Simulation summary

AlGeP (R3m) by optB88-vdW => harmonic average of the effective mass of holes over crystal directions 0.168 mₑ
Al<sub>3</sub>NP<sub>2</sub> (Imm2) by HLE17 => harmonic average of the effective mass of holes over crystal directions 0.594 mₑ
YFI<sub>2</sub> (P6<sub>3</sub>/mmc) by LDA (VWN) => harmonic average of the effective mass of holes over crystal directions 0.623 mₑ
VAu<sub>3</sub>S<sub>2</sub>Te<sub>2</sub> (Cmm2) by LDA+U => harmonic average of the effective mass of holes over crystal directions 0.315 mₑ
ThMgBr<sub>6</sub> (C2/m) by optB86b-vdW => harmonic average of the effective mass of holes over crystal directions 1.538 mₑ
Cd3ZnSe2Te2 (R3m) by r²SCAN => harmonic average of the effective mass of holes over crystal directions 0.269 mₑ
GaInSc<sub>5</sub>N<sub>7</sub> (R3m) by GGA-PBEsol => harmonic average of the effective mass of holes over crystal directions 0.593 mₑ, G<sub>VRH</sub> 124.0 GPa, Young's modulus (Voigt–Reuss–Hill average) 310.8 GPa, second-order elastic constant C<sub>11</sub> 408.4 GPa, second-order elastic constant C<sub>12</sub> 125.7 GPa
Sc<sub>2</sub>O<sub>2</sub>S (scandium oxysulphide) (P-3m1) by GGA-PBEsol => harmonic average of the effective mass of holes over crystal directions 0.678 mₑ, G<sub>VRH</sub> 78.52 GPa, Young's modulus (Voigt–Reuss–Hill average) 200.3 GPa, second-order elastic constant C<sub>11</sub> 243.9 GPa, second-order elastic constant C<sub>12</sub> 107.3 GPa
InCuSr<sub>2</sub>O<sub>3</sub>Se (P4/nmm) by r²SCAN => harmonic average of the effective mass of holes over crystal directions 0.790 mₑ
Zn<sub>2</sub>Hg<sub>2</sub>S<sub>3</sub>Se (R3m) by r²SCAN => harmonic average of the effective mass of holes over crystal directions 0.219 mₑ
KCsS<sub>2</sub> (Imm2) by r²SCAN (remark: doubtful: two programs disagree under PBEsol) => harmonic average of the effective mass of holes over crystal directions 2.485 mₑ
TeSnO<sub>4</sub> (P2<sub>1</sub>3) by GGA-PBEsol (remark: doubtful) => harmonic average of the effective mass of holes over crystal directions 2.854 mₑ
Al6GaP4As3 (R3m) by GGA-PBEsol => harmonic average of the effective mass of holes over crystal directions 0.285 mₑ
Zn<sub>2</sub>MgSe<sub>3</sub> (Cmc2<sub>1</sub>) by r²SCAN => harmonic average of the effective mass of holes over crystal directions 0.410 mₑ
NbTaSnO<sub>6</sub> (Cm) by OFR2 => harmonic average of the effective mass of holes over crystal directions 1.834 mₑ
AgLuFr<sub>2</sub>Br<sub>6</sub> (Fm-3m) by GGA-PBEsol => harmonic average of the effective mass of holes over crystal directions 0.616 mₑ, G<sub>VRH</sub> 9.90 GPa, Young's modulus (Voigt–Reuss–Hill average) 26.47 GPa, second-order elastic constant C<sub>11</sub> 41.50 GPa, second-order elastic constant C<sub>12</sub> 19.86 GPa